DFT results

formula	symmetry	case	functional	volume per atom [Å³/atom]
BaSrCu₂Si₄	C2/m	2 + 2 superlattice	MACE-MPA-0 (machine-learned potential)	20.4
HfZrCuAgSn₄	Pmm2	1 + 1 superlattice	r2SCAN	20.7
Cu₂GeTeSe₂	Cmc2₁	-	r2SCAN	23.2
LaBrClI	Pm	1 + 1 superlattice	HSE06	32.4